Calculated properties

Q: What does DFT-r2SCAN give for Tl2U2O7 (space group Imma)?
A: The elastic shear modulus is 37 GPa and the elastic modulus (E) is 96 GPa.

Q: What does DFT-r2SCAN give for Ni3RhTe8 (space group R-3, rhombohedral)?
A: The elastic shear modulus is 48 GPa and the elastic modulus (E) is 116 GPa.